First-principles data

Task: estimate the r2SCAN ΔSCF on r2SCAN+rVV10 geometries result for a surface Mo atom (bonded to 10 Mo, and to N of the adsorbate; 0.1 Å above the adsorbate-free surface's top heavy atom) beside intact adsorbed SiMe3(NEt2) on bare Mo(110) (coverage 0.89 per nm²) (remark: its lab check passed, but had no case like this).
Answer: Fermi-referenced Mo 3d5/2 XPS binding energy calibrated to a single measured peak 227.79 eV, Mo 3d5/2 core-level shift with respect to the substrate line -0.11 eV, initial-state contribution to the Mo 3d5/2 core-level shift relative to the substrate peak 0.06 eV and final-state relaxation term in BE(Mo 3d5/2) − BE(substrate Mo 3d5/2) -0.17 eV

Task: estimate the TASK on r2SCAN geometries result for 3C-SiC (F-43m) with Ga on 0.926% of the Si sites (4.5×10²⁰ cm⁻³) (periodic array of neutral dopants, at the undoped r2SCAN lattice, no spin-orbit coupling) (remark: the same calculation in HSE06 missed its lab check).
Answer: theoretical E$_g$(charged) − E$_g$(neutral) for the undoped host with as many holes in jellium 0.012 eV, optical mass m$_{opt}$ with the acceptors replaced by host atoms and jellium at the same hole count 0.650 mₑ and unscreened plasma frequency ħω_p (undoped host, same hole density, compensating jellium) 0.975 eV